a free-standing (100) film of 6 cation layers cut from polar orthorhombic (Pca21) ZrO2, polar axis c, 1×2 cell, bare, doped with 1 Hf for Zr per 51 Å² cell, dopants in the second cation layer by r2SCAN on r2SCAN+rVV10 geometries (remark: not checked against measurements; the doped film is only metastable) -> solution energy (taking up monoclinic HfO2 and giving off monoclinic ZrO2) 0.033 eV per Hf, change on doping in the vacuum-level step (face near the dopants minus far face) -0.02 eV
amorphous Ga-Zn oxide (Ga:Zn = 2:1), O atom (neighbours Ga at 1.80 Å (which has 4 O), Ga at 1.87 Å (4 O), Ga at 2.07 Å (5 O)), defect-free, quenched sample 5, rearranged to a lower form, 1 eV broadening, energy scale calibrated to ZnO's measured peak by r2SCAN with half a core hole (remark: not checked against measurements; a learned potential made the glass) -> peak cross-section of the O K-edge absorption (1st of 2 peaks) 0.85 Mb, peak cross-section of the O K-edge absorption (2nd of 2 peaks) 1.14 Mb
antipolar orthorhombic (Pbca) Hf0.25Zr0.75O2 with Ti on 3.12% of the cation sites, stress-free, one quasi-random Zr24Hf7TiO64 cell by r²SCAN (remark: not checked against measurements) -> energy relative to the polar Pca21 phase -9.2 meV per formula unit
amorphous SiO_x (x = 1.75) in a supercell of composition Si40O70, reaction Si-O + HBr → Si-Br + H-O of one molecule with one Si-O bond, single bond of length 1.65 Å chosen for a low saddle-point energy, nearest neighbours 3 O and 1 Si for the attacked Si and 2 Si for the leaving O, angle at the latter 135° by transition-state theory on r2SCAN+rVV10 (remark: not checked against measurements; the glass is a bond-switching model; rough, as the saddle's unstable mode wasn't resolved; no tunnelling or back reaction) -> log10 of the prefactor in s⁻¹ (including the zero-point term, 900 °C) 11.9
amorphous In-Ga-Zn oxide (In:Ga:Zn = 1:1:4), O atom (bonded to 1 Ga and 3 Zn at 1.79 to 2.43 Å), defect-free, quenched sample 5 by HSE06 on r2SCAN geometries (remark: such values missed their lab check; a learned potential made the glass) -> quadrupole coupling C_Q of ¹⁷O 3.82 MHz
amorphous oxide of Ga and Zn in the atomic ratio 5:1, O atom (bonded to 2 Ga and 1 Zn; 3.36 Å from the defect) at two interstitial H from a split H2 (charge 0; as one H on metal and a hydroxyl; the metals nearest to either H are Ga at 1.6 Å, Ga at 2.4 Å, Ga at 2.5 Å, Zn at 2.8 Å and Ga at 3.0 Å) by HSE06 on r2SCAN geometries (remark: such values missed their lab check; a learned potential made the glass) -> quadrupole coupling C_Q of ¹⁷O 5.31 MHz
SiH2Cl2 adsorbed on Si-terminated Mo3Si(110) precovered with 8.9 Cl per nm², supercell area of 1.35 nm² by optB88-vdW//rev-vdW-DF2 (remark: a rough estimate, and no saddle; the path's top lies elsewhere) -> energy to press the molecule through the layer, relative to the gas 1.87 eV
Si-I, (Ga_Si–In_Si) defect complex, total magnetization (μB): 1 for q = -1, 0 for q = -2 by r²SCAN (remark: the pair isn't bound at some charges; one charge would lose its carrier to a band; such values missed their lab check) -> relaxation energy (charge -1, from the geometry of charge -2) 0.14 eV, Huang Rhys factor (charge -1, from the geometry of charge -2) 6.4, effective phonon energy (charge -1, along the -1/-2 configuration coordinate) 22 meV, relaxation energy (charge -2, from the geometry of charge -1) 0.15 eV, Huang Rhys factor (charge -2, from the geometry of charge -1) 6.0, effective phonon energy (charge -2, along the -1/-2 configuration coordinate) 25 meV
amorphous Ga-Zn oxide (Ga:Zn = 1:2), O atom (bonded to 3 Zn; 3.06 Å from the defect) at an O vacancy holding one H (charge -1; as H on metal; the missing O was bonded to 1 Ga and 3 Zn; nearest metals Zn at 1.3 Å, Ga at 1.7 Å, Zn at 2.0 Å, Zn at 2.1 Å and Zn at 3.2 Å) by LAK on r2SCAN geometries (remark: such values missed their lab check; a learned potential made the glass; it may ionize in a larger cell; metals trap two of the electrons, and in HSE06 such forms are almost never as stable as charge +1) -> quadrupole coupling C_Q of ¹⁷O 3.15 MHz
interstitial O near the interface of SiO2 on the polar faces of 4H-SiC, 0.3 Å into the 4H-SiC from interface 1, the Si face, (0001), of 4H-SiC against SiO2, bonded to 1 C + 1 Si at charge 0, bonded to 4 Si at charge -2, Fermi level at the VBM of 4H-SiC, against O2 molecules by HSE06 (remark: one site in one model; not checked against measurements) -> formation energy (charge 0) -0.71 eV
pristine copper (111) substrate, Ga atom (bonded to 3 Cu of the surface) of reacted GaI3 (split into GaI (on Cu) and 2 × I (on Cu)), areal coverage of 1.14 per square nanometer by RPBE ΔSCF on r2SCAN+rVV10 geometries (remark: its lab check passed, but had no case like this; its calibration, in a metal, may not carry over; other products may be lower) -> core-level Ga 2p3/2 binding energy (from the Fermi level, calibrated to one measured line) 1116.60 eV
Pd(111) with its terrace covered by 1.0 Br per nm², etch step *PdBr + *Br → PdBr2(g) (the Pd is an adatom, and takes Br from the terrace), 1.05 nm² supercell by rev-vdW-DF2//r2SCAN+rVV10 (remark: not checked against measurements; another form of the site takes a further ligand with no barrier; its electronic state is in doubt) -> reaction energy (to the adsorbed products, before desorption) -0.06 eV, reaction energy (to the adsorbed product in its lowest form found) -0.23 eV
the reaction HCOOH* → HCOO* + H* on Ru(0001) precovered with 4.9 C2H5 per nm², 1.02 nm² cell by RPBE//rev-vdW-DF2 (remark: not checked against measurements; the layer has a lower arrangement that the search missed; the search may have missed a lower arrangement of the layer) -> reaction energy (each species adsorbed separately) -1.08 eV
extra Rb atom in porous organosilicate dielectric (SiCOH) with 2 CH3 : 3 Si, charge 0 e, most stable site in each amorphous cell, cell-averaged by PBEsol on r2SCAN geometries (remark: not checked against measurements; the glass is a bond-switching model; charge or spin leaves the guest in some cells) -> solution energy (against bulk Rb) 0.41 eV, solution energy (against a free Rb atom) -0.42 eV
gas-phase protolysis TaHCp2(OH)2 + H2O → TaCp2(OH)3 + H2 by PW6B95-D3(BJ)//ωB97X-D3(BJ) (remark: the same calculation in ωB97M-V missed its lab check on transition metals' reaction enthalpies) -> reaction enthalpy at 298 K -41.2 kJ/mol
cassiterite (SnO2), Ag_Sn, charge -1, spin 1, about D2h symmetry, nucleus: O with 2 Sn at 2.02 Å and 1 Ag at 2.12 Å, 2.12 Å from the atom with the most spin, mean of 2 alike by HSE06 -> principal ¹⁷O hyperfine value (smallest in size) -35.2 MHz, principal ¹⁷O hyperfine value (middle in size) -35.8 MHz, principal ¹⁷O hyperfine value (largest in size) -72.9 MHz, core-polarization part of the isotropic ¹⁷O hyperfine coupling 9.83 MHz